DFT results

[DD-RSH-CAM] alpha-bismuth(III) oxide, F replacing O (FO), 4e site (0.28, 0.2, 0.21): charge-state transition level (−/+) referenced to the VBM = 3.29 eV, charge-state transition level (−/+) under the CBM = 0.60 eV